Calculated properties

formula & space group & case & method & remark & surface energy γ [J m-2] \\
\hline
orthorhombic ThFe$_{2}$CSi & Cmcm, #63 & (100) surface plane, 5.8 Å film & MACE-MPA-0 (machine-learned potential) & - & 1.88 \\
trigonal In$_{2}$GaP$_{3}$ & P3m1, #156 & (11$\bar{2}$0) surface plane, 8.1 Å film & DFT (LDA) & doubtful: it includes the strain energy of another functional's geometry & 0.78 \\
cubic CrTe & Fm$\bar{3}$m, #225 & (001) surface plane, 14.3 Å film & SevenNet-l3i5 (machine-learned potential) & - & 0.40 \\
rhombohedral LiFe$_{6}$Ge$_{4}$ & R$\bar{3}$m, #166 & (10$\bar{1}$1) surface plane, 8.4 Å film & DFT-PBEsol & not the ground state & 1.83 \\
orthorhombic Pd$_{2}$GeSi & Pmn2$_{1}$, #31 & (100) surface plane, 7.0 Å film & MACE-MPA-0 (machine-learned potential) & - & 1.18 \\
rhombohedral Zr$_{2}$CN & R$\bar{3}$m, #166 & (10$\bar{1}$0) surface plane, 5.7 Å film & DFT-PBE & - & 3.11 \\
WC-type VN & P-6m2 & (11-20) surface, 8.1 Å film & WC & doubtful: it includes the strain energy of another functional's geometry & 3.82 \\
orthorhombic TaWSi$_{4}$ & Cmmm, #65 & (010) surface plane, 15.9 Å film & MACE-MPA-0 (machine-learned potential) & - & 2.02 \\
YNbO4 & P21 & (100) surface, 5.2 Å film & DFT-PBE & - & 0.79 \\
cubic Sc$_{2}$PtZn & Fm$\bar{3}$m, #225 & (110) surface plane, 9.3 Å film & DFT-PBEsol & - & 1.36 \\
tetragonal LaC$_{2}$ & - & (110) surface plane, 14.0 Å film & DFT-PBE & - & 0.54 \\
orthorhombic Mn$_{2}$Fe$_{3}$ & Immm, #71 & (001) surface plane, 12.5 Å film & PET-OMat-S (machine-learned potential) & - & 2.73 \\